Computed values

compound & space group & functional & result \\
\hline
BaCu2GeS4 & I-42m & r2SCAN meta-GGA & average atomic basin volume of barium from Bader analysis 25.1 Å³; average atomic basin volume of copper from Bader analysis 15.9 Å³; average atomic basin volume of germanium from Bader analysis 12.7 Å³; average atomic basin volume of sulfur from Bader analysis 25.5 Å³ \\
KIrTeO6 & Imma & r2SCAN meta-GGA & computed minimum direct energy gap 0.39 eV \\
monoclinic EuHfSi$_{2}$O$_{7}$ & C2, monoclinic & r2SCAN meta-GGA & magnitude of the spin contribution to the europium magnetic moment in the presence of SOC 6.64 μ_B; net spin moment μ$_{S}$ from a spin-orbit calculation 6.98 μB per formula unit \\
cubic YPd$_{2}$In & Fm-3m, cubic & r2SCAN meta-GGA & yttrium 4d density of states at the Fermi energy per eV per yttrium atom 0.60; palladium 4d density of states at the Fermi energy per eV per palladium atom 0.22; indium 5s density of states at the Fermi energy per eV per indium atom 0.048; indium 5p density of states at the Fermi energy per eV per indium atom 0.61 \\
tetragonal Sc$_{4}$FeAg$_{3}$ & P4/mmm, tetragonal & r2SCAN meta-GGA & formation enthalpy -0.2 eV atom⁻¹ \\
Ag2SbBr5 & Cm & r²SCAN+rVV10 & average atomic basin volume of silver from Bader analysis 23.4 Å³; average atomic basin volume of antimony from Bader analysis 26.3 Å³; average atomic basin volume of bromine from Bader analysis 35.4 Å³ \\
Na3Tl2AcO6 & C2/m & r2SCAN meta-GGA & nearest-neighbour bond length d(Na–O) 2.30 Å; nearest-neighbour bond length d(Tl–O) 2.30 Å; nearest-neighbour bond length d(Ac–O) 2.48 Å \\
tetragonal Mg$_{4}$AuIn$_{3}$ & P4/mmm, tetragonal & r2SCAN meta-GGA & gold 5d density of states at the Fermi energy per eV per gold atom 0.047; indium 5s density of states at the Fermi energy per eV per indium atom 0.12; indium 5p density of states at the Fermi energy per eV per indium atom 0.44 \\
Cu5GaSi & Cmcm & r2SCAN meta-GGA & plasma frequency ω$_{p}$ 5.73 eV; √⟨v_F²⟩ 7.90 ×10⁵ m/s; ρ$_{0}$ × λ 12.6 ×10⁻¹⁶ Ω m²; min. plasma freq. 5.26 eV; Drude plasma energy (maximum over directions) 5.98 eV; product of resistivity and electron mean free path along the most favourable axis 11.5 ×10⁻¹⁶ Ω m² \\
orthorhombic YNiRh$_{2}$Si$_{2}$ & Imma, orthorhombic & r2SCAN meta-GGA & zz component of the Rh electric-field-gradient tensor in its principal axis system 1.01 ×10²¹ V/m²; Rh quadrupolar asymmetry parameter η$_{Q}$ 0.37; zz component of the Si electric-field-gradient tensor in its principal axis system -3.68 ×10²¹ V/m²; Si quadrupolar asymmetry parameter η$_{Q}$ 0.75 \\
Pd3Cu4Au & P4/mmm & r2SCAN meta-GGA & bulk elastic modulus 170 GPa \\
orthorhombic NiRh$_{2}$Ir$_{2}$ & Immm, orthorhombic & r2SCAN meta-GGA & magnitude of the spin contribution to the nickel magnetic moment in the presence of SOC 0.27 μ_B; net spin moment μ$_{S}$ from a spin-orbit calculation 0.41 μB per formula unit \\
monoclinic KNbOBr$_{2}$Cl$_{2}$ & C2, monoclinic & r²SCAN+rVV10 & hole DOS effective mass 4.6 mₑ; effective density of states at the valence band edge at room temperature 2.5e+20 cm^-3; energy separation ΔE to the next valence band 0.16 eV \\
hexagonal Sc$_{2}$MnAl$_{3}$ & P6$_{3}$/mmc, hexagonal & r2SCAN meta-GGA & reflectivity at 450 nm 50 %; reflectivity at 550 nm 54 %; reflectivity at 633 nm 57 %; reflectivity at 650 nm 57 % \\
tetragonal K$_{2}$SbF$_{6}$ & P4$_{2}$/mnm, tetragonal & r2SCAN meta-GGA & in-plane (ab) hole effective mass 7.8 mₑ; hole effective mass along [001] 12 mₑ \\
tetragonal Ba$_{2}$HoUO$_{6}$ & I4/m, tetragonal & r²SCAN+U & nearest-neighbour bond length d(U–O) 2.16 Å; nearest-neighbour bond length d(Ho–O) 2.24 Å; nearest-neighbour bond length d(Ba–O) 2.79 Å \\
Fe4Pd3Pt & Pmma & r2SCAN meta-GGA & iron 3d density of states at the Fermi energy per eV per iron atom 0.86; palladium 4d density of states at the Fermi energy per eV per palladium atom 0.21; platinum 5d density of states at the Fermi energy per eV per platinum atom 0.23 \\
cubic palladium diselenide & Pa-3, cubic & r2SCAN meta-GGA & occupation n_4d per Pd atom 9.0; band center ε_4d − E$_{F}$ of occupied Pd states -3.39 eV; occupation n_4p per Se atom 4.2; band center ε_4p − E$_{F}$ of occupied Se states -4.50 eV \\
Ru2ErSi2 & I4/mmm & r2SCAN meta-GGA & zz component of the Ru electric-field-gradient tensor in its principal axis system 6.25 ×10²¹ V/m²; Ru quadrupolar asymmetry parameter η$_{Q}$ 0.00; Ru NQCC (absolute value) 69.5 MHz; highest ν$_{NQR}$(Ru) 20.9 MHz; zz component of the Si electric-field-gradient tensor in its principal axis system 2.00 ×10²¹ V/m²; Si quadrupolar asymmetry parameter η$_{Q}$ 0.00 \\
monoclinic BaMn(PO$_{4}$)F$_{2}$ & P2$_{1}$/c, monoclinic & r²SCAN+U & ratio of bulk to shear moduli (K/G) 2.96; v$_{l}$ 4.90 km s⁻¹; shear sound velocity 2.37 km s⁻¹; average acoustic velocity 2.66 km s⁻¹; Debye temperature T$_{D}$ 335 K; lower limit of lattice thermal conductivity 0.96 W/m·K \\
orthorhombic Sc$_{6}$Co$_{5}$Rh & Cmmm, orthorhombic & r2SCAN meta-GGA & site-projected magnetic moment of Rh -0.14 μ_B \\
triclinic AgTe$_{2}$F$_{9}$ & P-1, triclinic & r2SCAN meta-GGA & occupation n_2p per F atom 5.6; mean energy of the filled fluorine 2p states measured from the valence band edge -3.98 eV \\
orthorhombic HoNiGa$_{4}$ & Cmcm, orthorhombic & r2SCAN meta-GGA & volume-normalized absorption cross section of a small nanosphere in water (400–700 nm) 12 μm²/μm³; volume-normalized absorption cross section of a small nanosphere in water (700–1350 nm) 4.0 μm²/μm³ \\
Sc4Al3Sn & Pmm2 & r2SCAN meta-GGA & interband ε$_{2}$ at 3 eV 8.8; interband ε$_{2}$ at 5 eV 12 \\